With r2SCAN+rVV10, we obtain for the (100) surface of LaNi2Si2 (space group P4/nmm) (4.0 Å film) (remark: doubtful: it includes the strain energy of another functional's geometry) a surface energy of 1.66 J/m².
With PET-OMat-S (machine-learned potential), we obtain for the (10-10) surface of Sc3Rh4Zn (space group R-3m) (3.8 Å film) a surface energy of 1.72 J/m².
Calculations on a (010)-oriented surface of TiMo₃ (space group Immm, no. 71) (6.6 Å film) with HSE06 (remark: doubtful: it includes the strain energy of another functional's geometry) yield a surface energy of 3.12 J/m².
With PET-OMAD-S (machine-learned potential), we obtain for a (100)-oriented surface of SrPdP (space group I4₁md, no. 109) (6.3 Å film) a surface energy of 1.00 J/m².
Calculations on a (010)-oriented surface of LaNi₂Al₅ (space group Immm, no. 71) (10.5 Å film) with MACE-MPA-0 (machine-learned potential) yield a surface energy of 1.48 J/m².
Calculations on a (001)-oriented surface of La₈Al₂Ge (space group C2/m, no. 12) (6.7 Å film) with HISS (remark: doubtful: it includes the strain energy of another functional's geometry) yield a surface energy of 0.87 J/m².
Calculations on a (100)-oriented surface of V₇Pt (space group I4/mmm, no. 139) (6.3 Å film) with HSE06 (remark: doubtful: it includes the strain energy of another functional's geometry) yield a surface energy of 3.01 J/m².
With AM05, we obtain for a (11-20)-oriented surface of Y₂BiTe (space group R-3m, no. 166) (4.4 Å film) (remark: doubtful: it includes the strain energy of another functional's geometry) a surface energy of 0.79 J/m².
With r²SCAN, we obtain for the (110) surface of Sc4AuGa3 (space group P4/mmm) (9.4 Å film) a surface energy of 1.22 J/m².
With PBEsol, we obtain for a (010)-oriented surface of Sr₂CeO₄ (space group Pbam, no. 55) (10.3 Å film) a surface energy of 0.88 J/m².
Calculations on the (010) surface of NiCu4Al2 (space group Cm) (7.1 Å film) with LDA (remark: doubtful: it includes the strain energy of another functional's geometry) yield a surface energy of 1.98 J/m².
Calculations on the (100) surface of DyFe4Si2 (space group P42/mnm) (10.4 Å film) with PBEsol yield a surface energy of 2.36 J/m².
Calculations on the (010) surface of Na2Cu2ZrS4 (space group C2/m) (3.7 Å film) with PBEsol+U (remark: doubtful: it includes the strain energy of another functional's geometry) yield a surface energy of 0.41 J/m².
Calculations on a (110)-oriented surface of Zr₂FePd (space group P4/mmm, no. 123) (9.0 Å film) with r²SCAN yield a surface energy of 1.65 J/m².
Calculations on a (11-20)-oriented surface of MgPbSSe (space group P-6m2, no. 187) (4.0 Å film) with HISS (remark: doubtful: it includes the strain energy of another functional's geometry) yield a surface energy of 0.15 J/m².
Calculations on a (100)-oriented surface of Zr₅NbC₅ (space group C2/m, no. 12) (14.7 Å film) with SevenNet-0 (machine-learned potential) yield a surface energy of 3.02 J/m².
With HSE06, we obtain for a (010)-oriented surface of ordered Sc₀.₂In₀.₈N (space group Cm, no. 8) (5.3 Å film) a surface energy of 1.55 J/m².
Calculations on the (100) surface of NaFe2Sb2 (space group I4/mmm) (5.2 Å film) with PBEsol yield a surface energy of 0.92 J/m².
With PET-MAD-S 1.6 (machine-learned potential), we obtain for a (11-20)-oriented surface of Y₃AsS₂ (space group P-3m1, no. 164) (7.9 Å film) a surface energy of 1.26 J/m².
With r2SCAN+D3(BJ)-ATM, we obtain for a (100)-oriented surface of MgZrRh (space group P4/nmm, no. 129) (9.7 Å film) a surface energy of 2.05 J/m².
Calculations on a (001)-oriented surface of Mg₂Si (space group Pnma, no. 62) (4.0 Å film) with r2SCAN+D4 (remark: doubtful: it includes the strain energy of another functional's geometry) yield a surface energy of 0.76 J/m².
Calculations on a (100)-oriented surface of CaPd₂GeSi (space group I4mm, no. 107) (6.3 Å film) with r²SCAN yield a surface energy of 1.19 J/m².
With MACE-MPA-0 (machine-learned potential), we obtain for the (001) surface of BaPd4Ge4 (space group I4/m) (4.8 Å film) a surface energy of 0.53 J/m².
Calculations on a (11-20)-oriented surface of RhCo₂Al₄ (space group R-3m, no. 166) (10.2 Å film) with HSE06 (remark: doubtful: it includes the strain energy of another functional's geometry) yield a surface energy of 1.98 J/m².
With LDA, we obtain for a (100)-oriented surface of CdHg₂STe₂ (space group Imm2, no. 44) (11.2 Å film) (remark: doubtful: it includes the strain energy of another functional's geometry) a surface energy of 0.30 J/m².
With LDA, we obtain for a (110)-oriented surface of Zr₄CN₃ (space group P4/mmm, no. 123) (6.9 Å film) (remark: doubtful: it includes the strain energy of another functional's geometry) a surface energy of 1.85 J/m².
Calculations on a (010)-oriented surface of La₃SnSb₂ (space group Immm, no. 71) (9.7 Å film) with PBEsol yield a surface energy of 0.62 J/m².
With SevenNet-0 (machine-learned potential), we obtain for a (100)-oriented surface of Zr₂Ti₃Ge₄ (space group P2₁/c, no. 14) (13.0 Å film) a surface energy of 1.47 J/m².
Calculations on a (010)-oriented surface of ordered Hg₀.₅Zn₀.₅S (space group Cm, no. 8) (3.9 Å film) with HSE06 yield a surface energy of 0.23 J/m².
Calculations on a (100)-oriented surface of NaCoF₃ (space group Pnma, no. 62) (11.2 Å film) with HISS (remark: not the ground state; doubtful: it includes the strain energy of another functional's geometry) yield a surface energy of 0.57 J/m².
Calculations on a (100)-oriented surface of Cs₂GeI₄ (space group I4/mmm, no. 139) (14.5 Å film) with HSEsol (remark: doubtful: it includes the strain energy of another functional's geometry) yield a surface energy of 0.12 J/m².
With r2SCAN+D3(BJ), we obtain for a (10-10)-oriented surface of Ru₅Rh (space group R32, no. 155) (6.7 Å film) (remark: doubtful: it includes the strain energy of another functional's geometry) a surface energy of 3.94 J/m².